Simulation summary

[r2SCAN ΔSCF on r2SCAN+rVV10 geometries] clean Rh(111), surface Rh atom (bonded to 9 Rh, and to 2 C of the adsorbate; 0.2 Å above the adsorbate-free surface's top heavy atom) beside intact adsorbed Pt(MeCp)Me3, surface coverage 1.01 nm⁻² (remark: its lab check passed, but had no case like this; partly dissociated, with a bond stretched by over 18%): BE(Rh 3d5/2) relative to the Fermi edge with single-line experimental calibration = 307.25 eV, Rh 3d5/2 BE shift from the substrate signal = 0.03 eV, initial-state contribution to the Rh 3d5/2 core-level shift relative to the substrate peak = -0.24 eV, relaxation contribution to the Rh 3d5/2 chemical shift with respect to the substrate peak = 0.27 eV